r2SCAN+rVV10 with HSE06 band edges run on SrCa3Te4 (Cmmm), point defect N_Te, 4i Wyckoff site with reduced coordinates (0, 0.25, 0) finished: N_unpaired (q = +1) = 0.00, N_unpaired (q = 0) = 1, N_unpaired (q = -1) = 0.00
r2SCAN+U run on Mg0.75Ni0.25Ta2O6 (P4_2/mnm), chemically disordered alloy finished: formation energy per atom = -3.1 eV per atom